Compound; Space group; System; Functional; Remark; Result
CsNi2B2; Cmcm; -; r²SCAN; -; "density 4.91 g cm⁻³; decomposition energy ΔEd (compound minus competing phases) 17 meV atom⁻¹; cohesive energy 4.66 eV/atom; density of states at the Fermi energy 0.29 per eV per atom"
Mg10Ni3O16; Cm; (112) surface, no spin; r²SCAN; may be polar; surface formation energy 1.55 J/m^2
LaPd3Be2; P6/mmm; -; r²SCAN; -; V/N 15.6 A^3/atom
Tl2WO6; P2/c; -; r²SCAN; -; "density 9.67 g cm⁻³; decomposition energy ΔEd (compound minus competing phases) 32 meV atom⁻¹; cohesive energy 4.67 eV/atom"
AgMgGaSe3 (010) surface; Cm; -; r2SCAN+rVV10; -; ionisation energy 5.86 eV
Ga3BO6; Pnma; -; r2SCANh; -; magnetic moment per atom 0.00 Bohr magnetons per atom
ordered W0.5Mo0.5O3; P2_1/c; V_O^0, O-rich; r²SCAN; -; defect formation energy 2.94 eV
Na2ZnH2Te; Imm2; -; r2SCAN+rVV10; -; magnetic moment per atom 0.00 Bohr magnetons per atom
Ir8Zn4GaSi3; P4/mmm; -; r²SCAN; -; bulk modulus K 239 GPa
stillwellite-type BaBAsO5; -; V_O^0, O-rich; r²SCAN; -; defect formation energy 2.25 eV
In2AlN3; I-4m2; neutral N vacancy, N-rich; r2SCAN+rVV10; -; defect formation energy 1.11 eV
Ag3InF6; P4_2/mcm; -; a fit to the RPA's screening (on r2SCAN's bands); -; reciprocal screening length 1.42 Å⁻¹
FrNb3O6; R-3; -; r2SCAN+rVV10; -; V/N 17.3 A^3/atom
PdInSn (111) surface; Cmce; -; r²SCAN; -; surface formation energy 0.80 J/m^2
Sr2CuH5; Ama2; -; r2SCAN+rVV10; -; decomposition energy ΔEd (compound minus competing phases) -12 meV atom⁻¹
PdPt3Sc4O14; R-3m; -; r²SCAN; -; bulk modulus K 223 GPa